Calculated properties

According to transition-state theory on optB88-vdW//r2SCAN+rVV10, the reaction O-[C4H12NSi]* + Ru(dmpd)2 → O-Ru(dmpd)* + [C4H12NSi]dmpd (Ru(dmpd)2 = bis(2,4-dimethylpentadienyl)ruthenium) at a full inhibitor layer of bis(dimethylamino)dimethylsilane (bound by SiMe2(NMe2)2 + H* → SiC4H12N* + C2H7N; 2.1 per nm²), less one molecule per cell, on amorphous SiO2 with 4.1 OH per nm² (1.45 nm² cell, gas at 10 Pa) (remark: not checked against measurements; from a constrained structure, not a true saddle; one patch of a glass that a learned potential made; the reference layer relaxed to a lower form; the slab has a lower form; with estimated vibrations) has a common logarithm of the forward reaction rate coefficient (per second, from the adsorbed state) at 250 °C of -30.1.
At the DFT (r2SCAN) level, an In atom (bonded to 5 O; 3.88 Å from the defect) at an O vacancy holding one H (charge +1; as H on metal; the missing O was bonded to 1 In, 1 Ga and 2 Zn; nearest metals Zn at 1.7 Å, Zn at 1.8 Å, Ga at 2.1 Å, In at 3.0 Å and Zn at 3.2 Å) in amorphous InGaZnO4 (cooled at 3 K/ps) (remark: not checked against measurements; a learned potential made the glass; includes a lasting rearrangement of the glass; without the cell's charged background, about 0.2 eV higher per unit of positive charge; with the core hole its sign may differ) shows an In 1s BE shift (initial state only) vs. mean In BE of the defect-free film of -0.18 eV and a defect-induced initial-state shift in the In 1s binding energy of the same atom of -0.12 eV.
At the DFT (r2SCAN) level, substitutional phosphorus on the oxygen site (PO) in sapphire (Al<sub>2</sub>O<sub>3</sub>) (spin magnetic moments of 1 and 0 μB in charge states 0 and -1, respectively) (remark: such energies were too low in their lab check) shows an E<sub>em</sub> for electron capture at q = 0 (vertical, if radiative) of 2.30 eV, a vertical photoionization energy for electron emission from charge state -1 of 4.61 eV, a classical (Franck-Condon) emission energy for radiative hole capture at charge -1 of 2.54 eV and a vertical excitation energy from the VBM to the defect level, initial charge state 0 of 4.85 eV.
According to r2SCAN on HSE06 geometries, substitutional copper on the hafnium site (CuHf) in monoclinic HfO<sub>2</sub> (space group P2<sub>1</sub>/c) (charge -1, spin 1, about C1 symmetry, nucleus: O with 1 Cu at 2.12 Å and 3 Hf at 2.13 to 2.23 Å, 2.12 Å from the atom with the most spin) (remark: the ground state is unsure) has an e²qQ/h for ¹⁷O of -2.85 MHz and a net spin within the atom's Voronoi cell of 0.105 electrons.
At the transition-state theory on optB88-vdW//r2SCAN+rVV10 level, the reaction [C4H8S]H* + RuO4 → [C4H8S]ORuO2(OH)* at a full inhibitor layer of butanethiol (bound by BuSH → C4H9S* + ½ H2; 5.7 per nm²) on bare ruthenium(0001) (1.57 nm² supercell, gas pressure 10 Pa) (remark: not checked against measurements; each molecule is taken to wait as the bound ion; with estimated vibrations) shows a log10 k<sub>r</sub> (reverse reaction, k<sub>r</sub> in s⁻¹) at 250 °C of -3.9 and a log10 of the reaction probability at 250 °C of -5.9.
At the DFT (r2SCAN) level, an O atom (bonded to 3 In and 1 Zn; 3.02 Å from the defect) at interstitial H (charge -1; as H on metal; nearest metals Zn at 1.5 Å, In at 2.2 Å, Zn at 2.5 Å, In at 2.6 Å and Zn at 2.8 Å) in amorphous indium-zinc oxide (1:2 In:Zn) (remark: such values missed their lab check; a learned potential made the glass; usually not the lowest form at this charge; includes a lasting rearrangement of the glass) shows a ¹⁷O QCC (C_Q) of -2.31 MHz and an electric field gradient asymmetry parameter of 0.25.
At the HSE06 on r2SCAN geometries level, the extrinsic stacking fault on (111) in Si (space group Fd-3m) (periodic images 50 Å apart) shows a calculated E<sub>g</sub> without the fault of 1.139 eV.
At the hybrid DFT (HSE06) level, substitutional carbon on the oxygen site (CO) in monoclinic ZrO<sub>2</sub> (space group P2<sub>1</sub>/c) (charge +1, spin 1/2, on the O site with 3 Zr at a mean 2.09 Å, about C1 symmetry, nucleus: Zr with 7 O at 2.04 to 2.31 Å, 3.22 Å from the atom with the most spin) (remark: this charge is never the stable one; the isotropic part is numerically unsure by about 3 MHz; the isotropic part lacks core polarization) shows an A(⁹¹Zr) principal value (smallest in magnitude) of -10.2 MHz, a ⁹¹Zr hyperfine interaction tensor eigenvalue of second-largest magnitude of -10.3 MHz and a zirconium-91 principal hyperfine coupling (largest in magnitude) of -15.2 MHz.
At the RPBE//rev-vdW-DF2 level, loss of one F atom from adsorbed Al(CH<sub>3</sub>)ClF to the surface, forming Al(CH<sub>3</sub>)Cl* and F*, on Al-terminated RuAl(100) (remark: this method puts whole depositions too far uphill) shows a reaction energy with each species adsorbed separately of 0.59 eV.